Computed values

[r2SCAN with HSE06 band edges] 4H-silicon carbide, Cd incorporated on the Si sublattice, at the 2b position with 4 carbon neighbors averaging 1.89 Å away, atoms exchanged with the elements in their pure form (remark: not converged with the cell's size; not checked against measurements): formation energy with the Fermi level at midgap = 5.81 eV, most stable charge state with the Fermi level at midgap = -1 e
[rev-vdW-DF2 with HSE06 band edges] trigonal tellurium, N interstitial, chemical potentials referenced to the elemental phases (remark: an unsure finite-size correction; a lower state may be missing; not checked against measurements): formation energy with the Fermi level at midgap = 2.82 eV, most stable charge state with the Fermi level at midgap = -1 e